With DFT-HSE06, we obtain for ordered Cd0.2Zn0.8Te [I-4] a theoretical band-gap energy of 2.14 eV. With G0W0 from r²SCAN, we obtain for Au3Cd [Pm-3m] an inelastic lifetime τ of 2 eV electrons in the G0W0 approximation of 17.3 fs, a G0W0 electron inelastic mean free path at 2 eV of 20.8 nm, a G0W0 electron inelastic mean free path at 5 eV of 5.5 nm, a hot-hole lifetime at 2 eV (G0W0) of 19.4 fs and a G0W0 hole inelastic mean free path at 2 eV of 12.6 nm. Calculations on Mn3Nb6O11 [P-3m1] with r²SCAN+U (remark: without LO-TO splitting) yield an ω_max(Γ) of 683 cm⁻¹. With DFT-HSE06, we obtain for SmAgO2 [R-3m] (remark: 4f levels left out) a theoretical minimum direct band gap of 4.25 eV and a theoretical Eg (with SOC) of 3.84 eV. Calculations on K2TeO3 [P-3] with DFT-r2SCAN yield a G of 15 GPa and a modulus of elasticity of 38 GPa. With DFT-r2SCAN, we obtain for ordered Ge0.25Si0.75O2 (10-10) [P3221] an E_vac − E_VBM of 8.05 eV. With r²SCAN+rVV10, we obtain for MgP2 [C2/m] a ρ0λ of 22.0 10⁻¹⁶ Ω m², a resistivity × electron MFP, best axis of 9.8 10⁻¹⁶ Ω m², a resistivity times electron mean free path along the axis where the product is largest of 752.4 10⁻¹⁶ Ω m² and a spin polarization P of the electric current (P < 0 for minority spin) of 0.00 %. Calculations on spinel CuRh2S4 [Fd-3m] with anisotropic Eliashberg theory in r²SCAN yield an anisotropic Eliashberg Tc (r2SCAN, with any spin-orbit correction) of 3.2 K.